First-principles data

B2 LaCd by DFT (r2SCAN) → largest local moment 0.21 Bohr magnetons, saturation magnetic polarisation J_s 0.09 T, modulus of the electron spin polarization P(E_F) 33 %, magnetic energy difference ΔE = E_other − E_FM (lowest-energy other order) 14 meV per magnetic atom
LiTa2Se4 (No. 51) by DFT (r2SCAN) → largest local moment 0.18 Bohr magnetons, saturation magnetic polarisation J_s 0.00 T, modulus of the electron spin polarization P(E_F) 0.00 %, magnetic energy difference ΔE = E_other − E_FM (lowest-energy other order) -6 meV per magnetic atom
MnTi3O8 (No. 10) by r2SCAN+U → largest local moment 2.62 Bohr magnetons, saturation magnetic polarisation J_s 0.00 T, magnetic energy difference ΔE = E_other − E_FM (lowest-energy other order) -2 meV per magnetic atom
Ba4Cu3O7 (No. 131) by r2SCAN+U → largest local moment 0.52 Bohr magnetons, saturation magnetic polarisation J_s 0.00 T
Ca6In2O (No. 225) by DFT (r2SCAN) (remark: the magnetic order is undecided) → largest local moment 0.16 Bohr magnetons, saturation magnetic polarisation J_s 0.08 T, modulus of the electron spin polarization P(E_F) 53 %
MnIn30SiAs32 (No. 215) by r2SCAN+rVV10 (remark: the magnetic order is undecided) → largest local moment 4.15 Bohr magnetons, saturation magnetic polarisation J_s 0.00 T, magnetic energy difference ΔE = E_other − E_FM (lowest-energy other order) -2 meV per magnetic atom
NiV4S8 (C2/m) by DFT (r2SCAN) → largest local moment 1.38 Bohr magnetons, saturation magnetic polarisation J_s 0.00 T, magnetic energy difference ΔE = E_other − E_FM (lowest-energy other order) -5 meV per magnetic atom
TlCu31O48 (No. 146) by r2SCAN+U → largest local moment 0.90 Bohr magnetons, saturation magnetic polarisation J_s 0.03 T
GaCr(BO3)2 (No. 148) by hybrid DFT (HSE06) (remark: the magnetic order is undecided) → largest local moment 2.49 Bohr magnetons, saturation magnetic polarisation J_s 0.41 T, magnetic energy difference ΔE = E_other − E_FM (lowest-energy other order) 0.0 meV per magnetic atom
MoPO4 (No. 63) by DFT (r2SCAN) → largest local moment 1.64 Bohr magnetons, saturation magnetic polarisation J_s 0.00 T, magnetic energy difference ΔE = E_other − E_FM (lowest-energy other order) -85 meV per magnetic atom
Sr4HfV3O12 (Im-3m) by r2SCAN+U → largest local moment 0.81 Bohr magnetons, saturation magnetic polarisation J_s 0.15 T, magnetic energy difference ΔE = E_other − E_FM (lowest-energy other order) 16 meV per magnetic atom
copper metasilicate (No. 10) by r2SCAN+U+rVV10 → largest local moment 0.75 Bohr magnetons, saturation magnetic polarisation J_s 0.00 T, magnetic energy difference ΔE = E_other − E_FM (lowest-energy other order) -2 meV per magnetic atom